Formula  Symmetry  Theory  Remark  net magnetic moment μ [μB per atom]
PtTi15O32  I-4m2  r2SCAN+U  -  0.0
MgZn2In3Al4SnSbN12  P1  r2SCAN  -  0.0
TaGa$_2$SbO$_8$  #13  r2SCAN  -  0.0
pyrochlore-type Sc$_2$Si$_2$O$_7$  -  HSE06  -  0.0
Nd2O2(CN2)  P-3m1  r2SCAN+D4  4f moments left out  0.0
ZrHfZnN$_3$  #160  r2SCAN  -  0.0
Mg$_2$Cu$_6$Na$_4$As$_4$SeS$_{12}$  #121  r2SCAN  -  0.0
ZnNi$_2$Co$_2$  #139  r2SCAN  -  0.0
Ru$_3$TiGe$_2$  #164  revTPSS  -  0.0
V$_2$Mg$_3$O$_8$  #64  HSE06  -  0.0
GeV2F12  P21  r2SCAN+U+rVV10  the magnetic order is undecided  0.1
SnGa$_2$ZnP$_4$  #121  HSE06  -  0.0
ZnSrAs$_2$  #11  r2SCAN+rVV10  -  0.0
RuSrO$_4$  #88  r2SCAN  -  0.0
Hf$_3$ScP$_2$S$_4$  #166  r2SCAN+rVV10  -  0.0
Ti$_{24}$Li$_{11}$N$_{36}$  #35  r2SCAN  -  0.0